Simulation summary

At the GGA-PBEsol level, WMo2 in C2/m, #12 shows a minimum atomic pair distance r_min of 2.715 Å. According to GGA-PBE, TaWGe2Si2 in C2/m has a minimum atomic pair distance r_min of 2.702 Å. According to GGA-PBEsol, ordered W0.6Mo0.4Si2 in C2/m, #12 has a minimum atomic pair distance r_min of 2.583 Å. At the GGA-PBEsol level, LiAgTa2Te6 in C2/m shows a minimum atomic pair distance r_min of 2.655 Å. At the GGA-PBEsol level, NbWGe2Si2 in Cm shows a minimum atomic pair distance r_min of 2.644 Å. According to GGA-PBE, Na2Au2PbGe in Cm, #8 has a minimum atomic pair distance r_min of 2.568 Å. According to GGA-PBE, K3GaP2 in C2/c, #15 has a minimum atomic pair distance r_min of 2.174 Å. According to GGA-PBEsol, M'-lutetium tantalate in P2/c, #13 has a minimum atomic pair distance r_min of 1.876 Å. According to GGA-PBEsol, ordered Mg0.25Cd0.25Zn0.5O in Cm, #8 has a minimum atomic pair distance r_min of 1.958 Å. At the GGA-PBEsol level, W2Mo5 in C2/m, #12 shows a minimum atomic pair distance r_min of 2.713 Å. At the GGA-PBE level, M'-type yttrium tantalate shows a minimum atomic pair distance r_min of 1.888 Å. At the GGA-PBEsol level, ordered In0.5Al0.5P0.25As0.75 in Cm, #8 shows a minimum atomic pair distance r_min of 2.416 Å. At the GGA-PBE level, Pb6S3SeTe2 in C2/m, #12 shows a minimum atomic pair distance r_min of 2.991 Å. At the GGA-PBEsol level, InGa3N4 in Cm shows a minimum atomic pair distance r_min of 1.921 Å. According to LDA, monoclinic cobalt monogermanide has a minimum atomic pair distance r_min of 2.324 Å. At the GGA-PBE level, Rh3Co2Al5 in C2/m, #12 shows a minimum atomic pair distance r_min of 2.497 Å. At the GGA-PBE level, Na2ZnGeO4 in C2/m, #12 shows a minimum atomic pair distance r_min of 1.907 Å. According to GGA-PBEsol, MnFe2Ni3 in P2/m, #10 has a minimum atomic pair distance r_min of 2.424 Å. At the GGA-PBE level, MnFe6 in C2/m, #12 shows a minimum atomic pair distance r_min of 2.448 Å. At the GGA-PBEsol level, ordered InSb0.5As0.5 in Cm, #8 shows a minimum atomic pair distance r_min of 2.624 Å. At the GGA-PBEsol level, WGeSi in C2/m, #12 shows a minimum atomic pair distance r_min of 2.591 Å. At the GGA-PBE level, ordered Sn0.5Ge0.5S in Cm, #8 shows a minimum atomic pair distance r_min of 2.546 Å. At the r²SCAN level, KSb2 in C2/m, #12 shows a minimum atomic pair distance r_min of 2.848 Å. At the GGA-PBE level, Co2AlBi in P21, #4 shows a minimum atomic pair distance r_min of 2.405 Å.